When an O atom (bonded to 1 In, 1 Ga and 2 Zn; to 1 In, 2 Ga and 1 Zn without the defect; 3.53 Å from the defect) at interstitial H (charge -1; as a hydroxyl; nearest metals Zn at 2.4 Å, Ga at 2.5 Å, Ga at 2.5 Å, In at 2.7 Å and Zn at 3.2 Å) in amorphous InGaZnO$_{4}$ is calculated with HSE06 on r2SCAN geometries (remark: such values missed their lab check; a learned potential made the glass; metals trap two of the electrons, and in HSE06 such forms are almost never as stable as charge +1; includes a lasting rearrangement of the glass), the quadrupole coupling C_Q of ¹⁷O is 4.25 MHz.

When the etch step (*N)2(*NH)SiBr + H2O(g) → (*N)2SiBr(OH)···*NH2 (H2O adding across the Si-N back bond (to *NH)) on β-Si3N4(0001) with 6.0 NH2 and 6.0 NH per nm² (1.50 nm² cell) is calculated with RPBE//r2SCAN+rVV10 (remark: not checked against measurements), the adsorption energy before reaction (negative if bound) is -0.05 eV.

We ran ωB97M-V//ωB97X-D3(BJ) on the gas-phase dissociative electron attachment e⁻ + Cu(PH3) → Cu⁻ + PH3 (remark: not checked against measurements) and found that its thermochemical threshold energy at 0 K is -0.67 eV.

We ran HSE06 on r2SCAN geometries on GaAs (F-43m) with Cd on 3.7% of the Ga sites (8.1×10²⁰ cm⁻³) (periodic array of neutral dopants, at the undoped r2SCAN lattice, no spin-orbit coupling) (remark: this method missed its lab check) and found that its computed change in the band gap (undoped host with as many holes in jellium) is -0.024 eV, its rise of the absorption edge (undoped host with as many holes in jellium) is 0.465 eV, its optical effective mass (undoped host with as many holes in jellium) is 0.404 m_e and its unscreened plasma energy (undoped host with as many holes in jellium) is 1.67 eV.

We ran rev-vdW-DF2//r2SCAN+rVV10 on the reaction HfCl3* + F* + HCl(g) → HfCl4* + HF(g) at the added Hf atom (originally bonded to 6 F) on (100) HfF$_{4}$ with one additional HfF$_{4}$ unit (cell area 1.52 nm²) (remark: not checked against measurements; a state may be metastable) and found that its reaction energy of the ligand's uptake is 0.34 eV.

We ran rev-vdW-DF2//r2SCAN+rVV10 on the reaction Ga(CH3)3(g) → Ga(CH3)2* + CH3* (dissociative adsorption) at the two atoms of one dimer (bare Ge and bare Ge) on Si(001)-(2×1):H surface, apart from the reacting sites (surface supercell of 2.36 nm²) (remark: not checked against measurements) and found that its adsorption energy before reaction (negative if bound) is -0.59 eV and its reaction energy (from the separated reactants to the product) is -2.03 eV.

We ran HISS on a Pt substitutional on Si (Pt$_\text{Si}$) in α-quartz SiO$_{2}$ (P3$_{2}$21, no. 154) (spin state with total moment 1 μB for defect charge +1 and 2 μB for defect charge 0) (remark: the spin is unsure; a lower electronic state was found; from an extrapolated curve; such barriers missed their lab check, and real ones can be far lower) and found that its classical capture barrier from the configuration-coordinate curves (hole capture at charge 0) is 0.11 eV.

When a-In-Ga-Zn-O (In:Ga:Zn = 2:1:3) containing an H_i defect (averaged over sites) is calculated with DD-PBE0 (remark: a learned potential made the glass; not checked against measurements; only 10 of 28 sites gave a value; in r2SCAN it would probably ionise first at some sites; a larger cell would probably lower r2SCAN's barrier at most sites), the lowest single-hop barrier (charge -1, from H on metal to a hydroxyl) is 1.05 eV.

We ran PBEsol on r2SCAN geometries on As on C's site at the antiphase boundary on (110) in SiC (F-43m) (after sliding sideways from the ideal structure, charge +1) (remark: not checked against measurements; the reference site may not be converged) and found that its segregation energy (on the site nearest the fault plane, negative if bound) is -1.328 eV.

When the aqueous cleavage of the Si-N bond of Si(NH2)-NH at a corner of the cage Si4(NH)6, whose other corners bear H (a cluster model of silicon nitride) by OH⁻ (3 further explicit waters, etchant at 1 mol/L, associative path) is calculated with ωB97M-V/SMD//B3LYP-D4 (remark: this method missed its lab check; ωB97M-V's Si-N barriers are far below those from measured etch rates), the gas-phase electronic part of the Gibbs energy barrier at 25 °C is -74.0 kJ/mol, the continuum solvation part of the Gibbs energy barrier at 25 °C is 48.1 kJ/mol, the zero-point part of the Gibbs energy barrier at 25 °C is 17.1 kJ/mol, the thermal enthalpy part of the Gibbs energy barrier at 25 °C is -3.9 kJ/mol and the entropic (-TΔS) part of the Gibbs energy barrier at 25 °C is 63.8 kJ/mol.

We ran LC-ωPBE-D3(BJ)/SMD//B3LYP-D4 on the aqueous cleavage of the Si-O bond of Si(OH)2F-OSi(OH)3 (a cluster model of SiO2) by water (helped by acetic acid) (3 additional explicit water molecules, 1 M etchant, associative mechanism) (remark: this method missed its lab check) and found that its Gibbs energy of the product complex relative to the separated reactants (25 °C) is 21.2 kJ/mol.

We ran ωB97M-V//ωB97X-D3(BJ) on the gas-phase dissociation InMe(Me-amd)⁺ → In(Me-amd) + CH3⁺ (Me-amd: N,N'-dimethylacetamidinato) (remark: not checked against measurements) and found that its dissociation energy at 0 K is 5.30 eV.

When the gas-phase ion-pair formation e⁻ + toluene → CH2Ph⁺ + H⁻ + e⁻ is calculated with PBE0-D3(BJ)//ωB97X-D3(BJ) (remark: not checked against measurements), the thermochemical threshold energy at 0 K is 10.36 eV.

When an O atom (bonded to 2 In, 1 Ga and 1 Zn; 2.92 Å from the defect) at interstitial H (charge -1; as a hydroxyl; nearest metals In at 2.7 Å, In at 2.8 Å, In at 2.8 Å, Ga at 2.9 Å and Zn at 3.3 Å) in amorphous mixed oxide of indium, gallium and zinc in the atomic proportions 3:1:2 is calculated with r²SCAN (remark: such values missed their lab check; a learned potential made the glass; it may ionize in a larger cell; metals trap two of the electrons, and in HSE06 such forms are almost never as stable as charge +1), the quadrupole coupling C_Q of ¹⁷O is -2.47 MHz and the field-gradient asymmetry η is 0.38.

We ran LAK + Landauer transport on the Σ19 (116)[1-10] symmetric tilt grain boundary in fcc Rh (remark: the same calculation in r2SCAN missed its lab check; may depend on the cell's size; may include another fault beside the boundary) and found that its specific resistance is 0.436 fΩ m², its mean electron reflection probability is 51.1 % and its Landauer conductance per area is 1.171 ×10¹⁵ S/m².

When aqueous [Zn(C3H10N2)(H2O)4]²⁺ (octahedral, singlet, ligand bound by 2 amine N; ligand, in any protonation state: 1,3-diaminopropane) is calculated with ωB97M-V/SMD//B3LYP-D4 with no outer waters, the lowest Wiberg bond order from Zn to the ligand's amine N is 0.16, the highest Wiberg bond order from Zn to the ligand's amine N is 0.17, the lowest Wiberg bond order from Zn to water is 0.09 and the highest Wiberg bond order from Zn to water is 0.10.

We ran CCSD(T)//ωB97X-D3(BJ) on the gas-phase dissociative electron attachment e⁻ + SiEt3 → SiEt2 + C2H5⁻ (remark: not checked against measurements) and found that its thermochemical threshold energy at 0 K is 2.72 eV.

We ran r²SCAN on an H atom (neighbours Ga at 1.65 Å (which has 5 O), Ga at 1.81 Å (3 O); nearest O at 2.45 and 2.54 Å) at an O vacancy holding one H (charge 0; as H on metal; the missing O was bonded to 3 Ga; nearest metals Ga at 1.7 Å, Ga at 1.8 Å, Ga at 1.9 Å, Ga at 3.3 Å and Ga at 3.3 Å) in amorphous Ga$_{2}$O$_{3}$ (remark: not checked against measurements; a learned potential made the glass; this form is never the stable one in HSE06) and found that its isotropic ¹H hyperfine coupling is 103 MHz, its principal ¹H hyperfine value (smallest in size) is 94.0 MHz, its principal ¹H hyperfine value (middle in size) is 98.0 MHz and its principal ¹H hyperfine value (largest in size) is 116 MHz.

When the oxidative addition reaction CuCl + NH$_{3}$ → CuH(NH$_{2}$)Cl in the gas phase is calculated with PBE0-D3(BJ)//ωB97X-D3(BJ) (remark: the same calculation in ωB97M-V missed its lab check on activation energies), the activation enthalpy at 298 K (from separated reactants, triplet path) is 241.0 kJ/mol.

We ran PBEsol + Landauer transport on the bcc-Mo Σ5 (001) twist grain boundary containing N (interstitial site, solute coverage 1.01 atoms/nm²) (remark: the same calculation in r2SCAN missed its lab check on pure metals' clean boundaries; may not be converged) and found that its specific resistance added to the clean boundary's is 0.020 fΩ m², its specific resistance is 1.09 fΩ m², its mean electron reflection probability is 58.2 % and its Landauer conductance per area is 0.5317 ×10¹⁵ S/m².

We ran r²SCAN on the N–N complex (N$_\text{O}$–N$_\text{O}$) in rutile SnO$_{2}$ (global-minimum configuration found for each charge state) (remark: the supercell may bias an open shell's anisotropy; not checked against measurements) and found that its slope of the formation energy with tensile biaxial strain in the (001) plane (charge -1, Fermi level at the valence band top) is -79 meV/%, its slope of the formation energy with tensile strain under uniaxial stress along [100] (charge -1, Fermi level at the valence band top, minimum over orientations) is -39 meV/% and its slope of the formation energy with tensile strain under uniaxial stress along [100] (charge -1, Fermi level at the valence band top, maximum over orientations) is 8 meV/%.

When the dipolar dissociation (DD) channel e⁻ + TaHCl$_{2}$ → Cl⁻ + [TaHCl]⁺ + e⁻ (gas phase) is calculated with PBE0-D3(BJ)//ωB97X-D3(BJ) (remark: not checked against measurements), the thermochemical threshold energy at 0 K is 9.20 eV.

When gaseous Y(NH2)2 (name: diamidoyttrium) is calculated with ωB97M-V without VV10//ωB97X-D3(BJ), the dipole moment is 0.14 D.

When the gas-phase reaction CH3CH2CH2CH3 → 2 C2H5 is calculated with CCSD(T)//PBE0-D3(BJ), the reaction enthalpy at 298 K is 366.0 kJ/mol.

We ran HSE06-D3//r2SCAN+rVV10 on H$_{2}$S adsorbed on AlN(10$\bar{1}$0) carrying a single NH$_{2}$ on every top-layer Al and a single H on every top-layer N (coverage 1.08 × 10¹⁴ cm⁻², molecular state) (remark: not checked against measurements; at best metastable, as a reacted form is lower in r2SCAN+rVV10) and found that its adsorption energy (negative if bound) is -0.40 eV.

When Al(CH3CH(CH2)CH3)3 adsorbed on Al/Ni-terminated NiAl(110) precovered with 3.0 (Cp) per nm² (1.64 nm² cell) is calculated with RPBE//rev-vdW-DF2 (remark: a rough estimate, and no saddle; the path's top lies elsewhere), the energy to press the molecule through the layer, relative to the gas is 3.59 eV.

When Ir(acac)3 adsorbed on Ir(111) precovered with 15.5 Si per nm² (1.61 nm² cell, acac: acetylacetonate) is calculated with rev-vdW-DF2, the net Bader charge on the adsorbate is 0.11 e, the work function change on adsorption is -0.79 eV and the highest harmonic wavenumber of the adsorbate is 3108 cm-1.

We ran r²SCAN on GaAs (F-43m) at 6.25% Mg occupancy of the Ga site (1.4×10²¹ Mg atoms per cm³) (neutral dopants in a periodic supercell, undoped r2SCAN lattice parameters, without SOC) (remark: not checked against measurements) and found that its dopant scattering potential for holes (rms matrix element times cell volume, between states 0.78 Å⁻¹ apart and 0.29 eV from the band edge) is 50 eV Å³.

When the fragmentation of gaseous BiBr$_{2}$⁺ to BiBr⁺ and a neutral Br atom is calculated with ωB97M-V//ωB97X-D3(BJ) (remark: not checked against measurements), the dissociation energy at 0 K is 2.07 eV.

When Si-Si scission by HF(aq) (Si model cluster: SiH$_{2}$F-SiH$_{3}$) (3 additional explicit water molecules, 1 M etchant, associative mechanism) is calculated with ωB97M-V/SMD//B3LYP-D4 (remark: this method missed its lab check), the electronic energy of the reactant complex relative to the separated reactants is -24.0 kJ/mol, the electronic energy of the first transition state relative to the separated reactants (Si-F forms) is -20.6 kJ/mol, the electronic energy of the intermediate relative to the separated reactants (adduct) is -26.2 kJ/mol, the electronic energy of the second transition state relative to the separated reactants (Si-Si breaks and H transfer) is 37.5 kJ/mol and the electronic energy of the product complex relative to the separated reactants is -144.7 kJ/mol.

We ran r2SCAN + spin-orbit coupling on CdSr (Pm$\bar{3}$m, no. 221) (r2SCAN-relaxed structure) and found that its ballistic conductance per area (across the (001) plane) is 0.476 ×10¹⁵ S/m², its ballistic conductance per area (across the (110) plane) is 0.538 ×10¹⁵ S/m² and its ballistic conductance per area (across the (111) plane) is 0.575 ×10¹⁵ S/m².

When W at an interstitial site (W$_\text{i}$) in baddeleyite-type HfO$_{2}$ (charge +1, spin 1/2, about C1 symmetry, nucleus: Hf with 7 O at 2.04 to 2.26 Å, 4.94 Å from the atom with the most spin) is calculated with HSE06 (remark: hardly checked against measurements for such a metal; the isotropic part lacks core polarization), the principal ¹⁷⁷Hf hyperfine value (smallest in size) is 17.0 MHz, the principal ¹⁷⁷Hf hyperfine value (middle in size) is 17.2 MHz and the principal ¹⁷⁷Hf hyperfine value (largest in size) is 20.1 MHz.